Computed values

We ran HSE on Cd3ZnSe3Te (No. 6) and found that its calculated smallest valence-to-conduction band gap at the same k-point is 1.558 eV.

We ran r²SCAN on Ca3GaN (No. 221) and found that its a-axis lattice constant is 4.851 Å, its calculated density is 2.967 g cm⁻³ and its mean nearest-neighbor separation is 2.626 Å.